First-principles data

Crystal & Space group & Theory & ΔHf [eV/atom] \\
\hline
HfCoP & Pnma & GGA-PBEsol & -1.23 \\